Computed values

H-passivated Si(100)-2×1 surface made up of H–Si–Si–H dimers, band of the bend of SiH bonded to three Si (2 modes per cell) at the reacting site before the step Si-H* + AlMe3 → Si-AlMe2* + CH4, cell area 1.2 nm² | r²SCAN+rVV10 | intensity-weighted average harmonic wavenumber: 619 cm⁻¹ | harmonic frequency with H replaced by D: 458 cm⁻¹
amorphous SiO₂ slab bearing 4.1 OH per square nanometer of surface, band of the twist of CH2 bonded to C and Si (mixed with the rock of CH3 bonded to C; the lower in wavenumber of 2 such; one mode per cell) at the reacting site after the step O-H* + Si(nPr)(OMe)3 → O-Si(nPr)(OMe)2* + MeOH, cell area 1.5 nm² | PBEsol (remark: such values missed their lab check in r2SCAN+rVV10; one small patch, and a learned potential made the glass; the product may have lower forms) | harmonic normal-mode frequency: 973 cm⁻¹